Simulation summary

Compound  Symmetry  System  Theory  Remark  Result
CH adsorbed on Sc/Si-terminated ScSi(010) (axes c < a < b)  -  -  rev-vdW-DF2  -  net QTAIM charge on the adsorbate -1.71 e; ΔΦ (after minus before adsorption) at one adsorbate per 1.16 nm² 0.14 eV; highest harmonic wavenumber of the adsorbate 2886 cm^-1
CH2C(CH2)NH2 on Al/Cu-terminated η2-CuAl(001) (axis setting b < c < a)  -  -  r2SCAN+rVV10//rev-vdW-DF2  the same calculation in rev-vdW-DF2 missed its lab check  formation energy E_f with respect to gaseous CH4, NH3 and H2 2.05 eV
the reaction N2O* → N2* + O* on Ir(111) precovered with 2.9 CH2CHCH2 per nm²  -  1.03 nm² cell  rev-vdW-DF2  -  r(N···O) of the scissile bond in the transition structure 1.53 Å; magnitude of the TS imaginary frequency with the slab atoms held fixed 380 cm^-1; net Bader charge on the adsorbate in the activated complex -0.88 e; E_ZPE(TS) − E_ZPE(IS) -0.03 eV
bare m-HfO2(-111) surface  -  O atom (bonded to C, and to Hf of the surface; O-C 1.17 Å, O-surface Hf 2.45 Å; one of 2 alike) of intact adsorbed dicobalt hexacarbonyl tert-butylacetylene, adsorbate coverage of 0.76 per nm²  r2SCAN+rVV10  at best metastable, as a reacted form is lower  height along the surface normal, measured from the adsorbate-free slab's topmost heavy atom 1.3 Å
CH3C(O)CHCCCH* dissociation to CH2C(O)CHCCCH* + H* at the (100) surface of rhodium  -  -  RPBE//rev-vdW-DF2  not checked against measurements  energy of reaction with all species adsorbed separately 0.00 eV
InGaZnO4  P2/m  Sn on In's site next to a vacancy of Zn, with its cations ordered, on the In site with 6 O neighbours at a mean 2.19 Å, net spin 1 μB at charge 0 and 0 μB at charge -1  r2SCAN  one charge is never the lowest (negative U); such energies were too low in their lab check  vertical emission energy for radiative capture of an electron by the defect in charge state 0 1.15 eV; vertical valence-band-to-defect transition energy, initial charge 0 0.64 eV
β-Si3N4(0001) surface with 6.0 NH2/nm² and 6.0 NH/nm²  -  reaction N-H* + Al(OiPr)3 → N-Al(OiPr)2* + iPrOH (first ligand exchange), 1.50 nm² surface cell  rev-vdW-DF2//r2SCAN+rVV10  r2SCAN+rVV10 missed its lab check on barriers  activation energy from the adsorbed state 1.10 eV; ΔE‡ relative to separated reactants -1.04 eV; reverse activation barrier Ea,r with respect to the adsorbed products 0.37 eV
isolated La atom dissolved in bond-switching-generated amorphous SiO2 of standard density  -  net charge +3, mean of per-cell minimum-energy sites  r2SCAN  this method missed its lab check; the glass is a bond-switching model  nearest-neighbour distance from La 2.43 Å
H interstitial near the interface of fully strained In0.5Ga0.5P on GaAs(001)  -  4.2 Å deep in GaAs (interface 1), coordination 1 As + 1 Ga in charge state +1, 1 Ga in charge state -1  TASK  one site in one model; its depth differs with its charge; the same calculation in HSE06 missed its lab check  (+1/-1) charge transition level above the VBM of GaAs 0.77 eV
monoclinic ZrO2  P21/c  Hf on Zr's site next to Ta on Zr's site, charge 0, spin 1/2, about C1 symmetry, nucleus: Ta with 7 O at 2.01 to 2.24 Å, part of the defect and with the most spin  HSE06  transition-metal guests' couplings missed their lab check; much of the isotropic part may be the PAW potential's error; the PAW potential made test molecules' isotropic parts too large; the orbital term is left out, and may be large; the isotropic part lacks core polarization; in a test radical the isotropic part was over 25% off the all-electron value  principal ¹⁸¹Ta HFCC (lowest in magnitude) -284 MHz; tantalum-181 hyperfine A-tensor principal value of intermediate magnitude -512 MHz; ¹⁸¹Ta hyperfine tensor principal value of largest magnitude -532 MHz
WCl5 adsorbed on a free monolayer of MoS2, with one top S in 16 missing  -  coverage 0.72 per nm², reacted: split into WCl4 (unbound) and Cl (on Mo), 1 W-Cl bond opened  rev-vdW-DF2//r2SCAN+rVV10  not checked against measurements; other products may be lower  reactive adsorption energy from the gas (negative if exothermic) -0.40 eV
hexagonal GaN  -  P_N-V_N, M_tot = 0 μ_B at q = +3, M_tot = 1 μ_B at q = +2  HSE06  one charge is never the lowest (negative U); from an extrapolated curve; such barriers missed their lab check, and real ones can be far lower  ΔEb for electron capture, q = +3 (classical, from potential energy curves along the configuration coordinate) 1.01 eV